First-principles data

amorphous InZnO_x (In/Zn = 2/1), In atom (bonded to 6 O; 3.92 Å from the defect) at an O vacancy (charge +2; the missing O was bonded to 3 In; nearest metals In at 2.2 Å, In at 2.2 Å, In at 2.8 Å, In at 3.3 Å and In at 3.6 Å) by r²SCAN (remark: such values missed their lab check, which had only other elements; a learned potential made the glass; includes a lasting rearrangement of the glass) -> ¹¹⁵In C_Q -262 MHz, quadrupole asymmetry parameter η 0.09
InGaZnO<sub>4</sub> (amorphous), In atom (bonded to 4 O at 2.03 to 2.11 Å), no defects, quench #4 by HSE06 on r2SCAN geometries (remark: such values missed their lab check, which had only other elements; a learned potential made the glass) -> ¹¹⁵In C_Q 234 MHz
amorphous In-Ga-Zn-O (In:Ga:Zn = 1:1:2), In atom (with a share of the trapped electrons; neighbours O at 2.11, 2.15, 2.42 and 2.63 Å; nearest metal Zn at 2.56 Å; 1.63 Å from the defect) at an O vacancy (charge 0; the missing O was bonded to 1 In and 3 Zn; nearest metals In at 1.6 Å, Zn at 1.8 Å, Zn at 2.3 Å, Zn at 2.4 Å and Ga at 3.6 Å) by HSE06 on r2SCAN geometries (remark: such values missed their lab check, which had only other elements; a learned potential made the glass; the sign means little, as η is near 1) -> ¹¹⁵In C_Q 359 MHz, quadrupole asymmetry parameter η 0.94
amorphous In-Ga-Zn-O (In:Ga:Zn = 3:1:2), In atom (bonded to 5 O at 2.03 to 2.30 Å), no defects, quench #5 by LAK on r2SCAN geometries (remark: such values missed their lab check, which had only other elements; a learned potential made the glass) -> ¹¹⁵In C_Q 144 MHz
amorphous In-Ga-Zn oxide (In:Ga:Zn = 5:1:3), In atom (with a share of the trapped electrons; neighbours O at 2.08, 2.22, 2.28 and 2.59 Å; nearest metal In at 2.84 Å; 2.0 Å from the defect) at an O vacancy (charge 0; the missing O was bonded to 3 In and 1 Ga; nearest metals In at 2.0 Å, In at 2.1 Å, In at 2.3 Å, Ga at 2.6 Å and In at 3.5 Å) by r²SCAN (remark: such values missed their lab check, which had only other elements; a learned potential made the glass; it may ionize in a larger cell) -> ¹¹⁵In C_Q -373 MHz, quadrupole asymmetry parameter η 0.60
amorphous In-Ga-Zn-O (In:Ga:Zn = 10:1:1), In atom (bonded to 5 O; 3.59 Å from the defect) at an O vacancy holding one H (charge +1; as H on metal; the missing O was bonded to 3 In; nearest metals In at 1.9 Å, In at 2.2 Å, In at 2.8 Å, In at 3.3 Å and In at 3.6 Å) by LAK on r2SCAN geometries (remark: such values missed their lab check, which had only other elements; a learned potential made the glass) -> ¹¹⁵In C_Q 160 MHz
amorphous In-Ga-Zn oxide (In:Ga:Zn = 4:2:3), In atom (bonded to 6 O; 2.66 Å from the defect) at interstitial H (charge +1; as a hydroxyl; nearest metals Ga at 2.4 Å, In at 2.7 Å, Ga at 2.8 Å, In at 2.8 Å and In at 2.8 Å) by LAK on r2SCAN geometries (remark: such values missed their lab check, which had only other elements; a learned potential made the glass) -> ¹¹⁵In C_Q -144 MHz
amorphous In-Ga-Zn-O (In:Ga:Zn = 1:2:1), In atom (bonded to 6 O; 2.94 Å from the defect) at interstitial H (charge +1; as a hydroxyl; nearest metals Ga at 2.4 Å, In at 2.6 Å, In at 2.7 Å, In at 2.9 Å and In at 3.0 Å) by r²SCAN (remark: such values missed their lab check, which had only other elements; a learned potential made the glass) -> ¹¹⁵In C_Q -112 MHz, quadrupole asymmetry parameter η 0.22
amorphous In-Ga-Zn-O (In:Ga:Zn = 1:1:4), In atom (with a share of the trapped electrons; neighbours O at 2.08, 2.11 and 2.12 Å; nearest metal In at 2.76 Å; 3.77 Å from the defect) at interstitial H (charge -1; as a hydroxyl; nearest metals Zn at 2.4 Å, Zn at 2.4 Å, Ga at 3.1 Å, In at 3.4 Å and Ga at 3.4 Å) by r²SCAN (remark: such values missed their lab check, which had only other elements; a learned potential made the glass; metals trap two of the electrons, and in HSE06 such forms are almost never as stable as charge +1) -> ¹¹⁵In C_Q -198 MHz, quadrupole asymmetry parameter η 0.70
amorphous In2O3, In atom (bonded to 6 O; to 5 O without the defect; 2.55 Å from the defect) at interstitial H (charge -1; as a hydroxyl; nearest metals In at 2.4 Å, In at 2.5 Å, In at 2.6 Å, In at 2.8 Å and In at 3.1 Å) by LAK on r2SCAN geometries (remark: such values missed their lab check, which had only other elements; a learned potential made the glass; the structure isn't a minimum in HSE06; metals trap two of the electrons, and in HSE06 such forms are almost never as stable as charge +1; includes a lasting rearrangement of the glass; the sign means little, as η is near 1) -> ¹¹⁵In C_Q 141 MHz
amorphous In-Ga-Zn-O (In:Ga:Zn = 2:1:1), In atom (with a share of the trapped electrons; neighbours O at 2.06, 2.08 and 2.18 Å; nearest metal In at 2.81 Å; 1.26 Å from the defect) at an O vacancy (charge 0; the missing O was bonded to 2 In and 2 Zn; nearest metals In at 1.3 Å, In at 1.8 Å, Zn at 2.3 Å, Zn at 2.7 Å and Ga at 3.5 Å) by HSE06 on r2SCAN geometries (remark: such values missed their lab check, which had only other elements; a learned potential made the glass; includes a lasting rearrangement of the glass; the sign means little, as η is near 1) -> ¹¹⁵In C_Q 269 MHz, quadrupole asymmetry parameter η 0.96
amorphous InGaO_x (In/Ga = 3/1), In atom (bonded to 6 O; to 5 O without the defect; 3.67 Å from the defect) at interstitial H (charge -1; as H on metal; nearest metals In at 1.8 Å, In at 2.1 Å, In at 3.1 Å, In at 3.5 Å and In at 3.7 Å) by HSE06 on r2SCAN geometries (remark: such values missed their lab check, which had only other elements; a learned potential made the glass; usually not the lowest form at this charge) -> ¹¹⁵In C_Q 130 MHz
amorphous In-Ga-Zn-O (In:Ga:Zn = 3:1:1), In atom (bonded to 5 O; 3.58 Å from the defect) at an O vacancy holding one H (charge -1; as H on metal; the missing O was bonded to 3 In; nearest metals In at 1.8 Å, In at 1.9 Å, In at 2.1 Å, Ga at 3.5 Å and In at 3.7 Å) by r²SCAN (remark: such values missed their lab check, which had only other elements; a learned potential made the glass; it may ionize in a larger cell; metals trap two of the electrons, and in HSE06 such forms are almost never as stable as charge +1) -> ¹¹⁵In C_Q 378 MHz, quadrupole asymmetry parameter η 0.28
amorphous InZnO_x (In/Zn = 1/1), In atom (bonded to 5 O; 3.89 Å from the defect) at interstitial H (charge -1; as a hydroxyl; nearest metals In at 2.6 Å, In at 2.7 Å, In at 2.7 Å, Zn at 2.9 Å and Zn at 3.1 Å) by LAK on r2SCAN geometries (remark: such values missed their lab check, which had only other elements; a learned potential made the glass; metals trap two of the electrons, and in HSE06 such forms are almost never as stable as charge +1; includes a lasting rearrangement of the glass) -> ¹¹⁵In C_Q -229 MHz
amorphous In-Ga-Zn-O (In:Ga:Zn = 2:1:2), In atom (bonded to 6 O at 2.07 to 2.56 Å), no defects, quench #1 by HSE06 on r2SCAN geometries (remark: such values missed their lab check, which had only other elements; a learned potential made the glass) -> ¹¹⁵In C_Q -240 MHz
amorphous InGaO_x (In/Ga = 1/1), In atom (with a share of the trapped electrons; neighbours O at 2.15, 2.23, 2.31, 2.48, 2.56 and 2.58 Å; nearest metal In at 2.87 Å; 3.04 Å from the defect) at interstitial H (charge -1; as a hydroxyl; nearest metals In at 2.7 Å, In at 2.7 Å, Ga at 2.9 Å, In at 3.0 Å and In at 3.0 Å) by HSE06 on r2SCAN geometries (remark: such values missed their lab check, which had only other elements; a learned potential made the glass; metals trap two of the electrons, and in HSE06 such forms are almost never as stable as charge +1) -> ¹¹⁵In C_Q -338 MHz, quadrupole asymmetry parameter η 0.33
amorphous In-Ga-Zn-O (In:Ga:Zn = 4:1:1), In atom (bonded to 5 O at 2.00 to 2.51 Å), no defects, quench #3 by r2SCAN with semicore states (remark: such values missed their lab check, which had only other elements; a learned potential made the glass) -> ¹¹⁵In C_Q -406 MHz